Calculated properties

monoclinic HfO2 in P21/c, interstitial Ru, in its lowest form at each charge
functional: r²SCAN
remark: not checked against measurements
relaxation volume in charge state +1 with the Fermi level at the valence band maximum: 9.6 Å^3
Ω_rel for q = +1 with EF at the conduction-band minimum: 10.5 Å^3

Al3Sc in Pm-3m, No. 221, Ga incorporated on the Al sublattice (Ga_Al)
functional: r²SCAN
relaxation volume in a 216-site supercell: -0.8 Å^3
nearest defect atom–Sc distance: 2.87 Å
QTAIM charge of the Ga defect atom: -1.07 e

beta-Si3N4 in P63/m, No. 176, B incorporated on the Si sublattice (B_Si), most stable geometry for each charge state
functional: HSE
remark: not checked against measurements
Ω_rel at q = 0: -6.5 Å^3

Si, interstitial Ar atom (Ar_i), lowest-energy structure on the migration pathway
functional: r²SCAN
remark: a rival form or path lies close; this method missed its lab check
Ω_rel at q = 0: 25.0 Å^3

GaN, vacancy-P pair (V_N–P_N), most stable geometry for each charge state
functional: HSE
remark: not checked against measurements
Ω_rel at q = 0: 12.1 Å^3
rate of change of formation energy with (001) in-plane biaxial tensile strain at charge 0: -197 meV/%
minimum ∂E_form/∂ε over orientations, uniaxial tension along [100] with lateral relaxation, charge state 0: -93 meV/%
strain derivative of the defect formation energy for uniaxial stress along [100] (tensile strain positive), charge state 0, maximum over defect orientations: -15 meV/%

Rh in Fm-3m, No. 225, interstitial H atom (H_i), most favorable position, H 6-fold coordinated by Rh
functional: r²SCAN
remark: rough, from a coarse k-mesh
Ω_rel: 2.5 Å^3

α-Al2O3 in R-3c, No. 167, interstitial Br atom (Br_i), lowest-energy structure on the migration pathway
functional: HSE
remark: not checked against measurements
relaxation volume in charge state -1 with the Fermi level at the valence band maximum: 27.7 Å^3
Ω_rel for q = -1 with EF at the conduction-band minimum: 19.5 Å^3

3C-SiC in F-43m, B on C's site next to interstitial H, in its lowest form at each charge
functional: DD-r2SCAN
remark: not checked against measurements
Ω_rel at q = 0: 6.3 Å^3
min. slope of formation energy vs. (001) biaxial tensile strain across orientational variants of the defect, charge 0: -173 meV/%
max. slope of formation energy vs. (001) biaxial tensile strain across orientational variants of the defect, charge 0: -101 meV/%
minimum ∂E_form/∂ε over orientations, uniaxial tension along [110] with lateral relaxation, charge state 0: -103 meV/%
strain derivative of the defect formation energy for uniaxial stress along [110] (tensile strain positive), charge state 0, maximum over defect orientations: -53 meV/%

AlN, Na incorporated on the Al sublattice (Na_Al), most stable geometry for each charge state
functional: HSE
remark: not checked against measurements
Ω_rel at q = 0: 9.8 Å^3
rate of change of formation energy with (001) in-plane biaxial tensile strain at charge 0: -194 meV/%
minimum ∂E_form/∂ε over orientations, uniaxial tension along [100] with lateral relaxation, charge state 0: -70 meV/%
strain derivative of the defect formation energy for uniaxial stress along [100] (tensile strain positive), charge state 0, maximum over defect orientations: -68 meV/%

diamond (C), Cl on a lattice site (Cl_C), most stable geometry for each charge state
functional: HSE
remark: the spin is unsure
relaxation volume in charge state +1 with the Fermi level at the valence band maximum: 11.0 Å^3
Ω_rel for q = +1 with EF at the conduction-band minimum: 11.8 Å^3
biaxial strain coefficient of the defect formation energy ((001) plane, tensile positive), lowest value over all orientations, charge state +1, Fermi energy at the valence-band edge: -598 meV/%
biaxial strain coefficient of the defect formation energy ((001) plane, tensile positive), highest value over all orientations, charge state +1, Fermi energy at the valence-band edge: -508 meV/%
strain derivative of the defect formation energy for uniaxial stress along [110] (tensile strain positive), charge state +1, EF at the VBM, minimum over defect orientations: -329 meV/%
max. dE_f/dε over orientations (uniaxial stress ∥ [110], tensile ε > 0, q = +1, EF = E_VBM): -174 meV/%

HfSiO4 in I41/amd, interstitial H, in the lowest form on its migration path
functional: r²SCAN
remark: not checked against measurements
relaxation volume in charge state +1 with the Fermi level at the valence band maximum: 1.8 Å^3
Ω_rel for q = +1 with EF at the conduction-band minimum: 5.8 Å^3

Co in Fm-3m, No. 225, Zn on a lattice site (Zn_Co)
functional: GGA-PBEsol
remark: the same calculation in RPBE missed its lab check
Ω_rel: 1.9 Å^3
dE_f/dε for biaxial strain in the (111) plane, tension positive: -41 meV/%
strain coefficient of the formation energy for uniaxial stress along [100], tension positive: -8 meV/%

hexagonal La2O3 in P-3m1, Ni on La's site, in its lowest form at each charge
functional: HSE
remark: not checked against measurements
relaxation volume in charge state -2 with the Fermi level at the valence band maximum: 5.0 Å^3
Ω_rel for q = -2 with EF at the conduction-band minimum: 3.3 Å^3

low quartz (SiO2), F-N pair (F_i–N_O), most stable geometry for each charge state
functional: HSEsol
remark: not checked against measurements
Ω_rel at q = 0: 12.7 Å^3
rate of change of formation energy with (001) in-plane biaxial tensile strain at charge 0: -51 meV/%
minimum ∂E_form/∂ε over orientations, uniaxial tension along [100] with lateral relaxation, charge state 0: -36 meV/%
strain derivative of the defect formation energy for uniaxial stress along [100] (tensile strain positive), charge state 0, maximum over defect orientations: -3 meV/%

beta-Ga2O3, H-F pair (H_i–F_O), most stable geometry for each charge state
functional: DD-r2SCAN
remark: the pair may not be bound; not checked against measurements
relaxation volume in charge state +2 with the Fermi level at the valence band maximum: 4.0 Å^3
Ω_rel for q = +2 with EF at the conduction-band minimum: 18.3 Å^3
gradient of formation energy against tensile biaxial strain, (001) plane, charge +2, p-type limit (EF at VBM): -60 meV/%
formation energy strain slope, uniaxial tension ∥ [100], q = +2, EF − E_VBM = 0: -3 meV/%

TiSi2 in Fddd, No. 70, interstitial Br atom (Br_i), ground-state site, kick-out geometry with Br on the Si site, Br neighbors: 5 Ti and 10 Si, matrix Si shifted off-lattice
functional: r²SCAN
remark: rough, from a coarse k-mesh
Ω_rel: 24.1 Å^3

ordered Hf0.5Zr0.5O2 in Pc, No. 7, interstitial N atom (N_i), ordered alloy, ground-state structure in each charge state
functional: r²SCAN
remark: the same atoms are lower as another defect; not checked against measurements
relaxation volume in charge state -3 with the Fermi level at the valence band maximum: 12.0 Å^3
Ω_rel for q = -3 with EF at the conduction-band minimum: 5.8 Å^3
gradient of formation energy against tensile biaxial strain, (001) plane, charge -3, p-type limit (EF at VBM): -77 meV/%
formation energy strain slope, uniaxial tension ∥ [100], q = -3, EF − E_VBM = 0: 29 meV/%

B2 RuAl, Zn incorporated on the Ru sublattice (Zn_Ru)
functional: GGA-PBEsol
remark: not checked against measurements
Ω_rel: 1.6 Å^3
dE_f/dε for biaxial strain in the (001) plane, tension positive: -24 meV/%
strain coefficient of the formation energy for uniaxial stress along [100], tension positive: -8 meV/%

BN in F-43m, No. 216, interstitial Zn atom (Zn_i), lowest-energy structure on the migration pathway
functional: HSE
remark: a rival form or path lies close; not checked against measurements
relaxation volume in charge state +2 with the Fermi level at the valence band maximum: 15.6 Å^3
Ω_rel for q = +2 with EF at the conduction-band minimum: 16.7 Å^3

ZnO, interstitial Si atom (Si_i), lowest-energy structure on the migration pathway
functional: r²SCAN
remark: a rival form or path lies close; an unsure charge correction; not checked against measurements
relaxation volume in charge state +4 with the Fermi level at the valence band maximum: 21.0 Å^3
Ω_rel for q = +4 with EF at the conduction-band minimum: 27.6 Å^3

NiSi in Pnma, No. 62, interstitial N atom (N_i)
functional: r²SCAN
relaxation volume in a 192-site supercell: 9.2 Å^3
nearest defect atom–Si distance: 1.71 Å
QTAIM charge of the N defect atom: -2.02 e

YSi in Cmcm, No. 63, off-center substitutional Cl at the Y site
functional: r²SCAN
relaxation volume in a 192-site supercell: 3.0 Å^3
nearest defect atom–Si distance: 2.44 Å
off-center displacement of the Cl defect atom: 1.13 Å
QTAIM charge of the Cl defect atom: -0.85 e